At the DFT-HSE06 level, near-interface oxygen vacancy in a-HfO$_{2}$/a-In$_{3}$GaZn$_{2}$O$_{8}$ (4.4 Å into the amorphous HfO2 from interface 1, at a site bonded to 3 Hf) (remark: one site in one model; one charge is only metastable; the glass itself may hold the carrier; this method missed its lab check) shows an ε$_{vert}$(0→+1) − E$_{VBM}$(a-In$_{3}$GaZn$_{2}$O$_{8}$) of 2.15 eV, a lattice relaxation energy following the vertical 0 → +1 transition of 0.94 eV and a ΔQ (+1/0) of 5.4 amu^½ Å.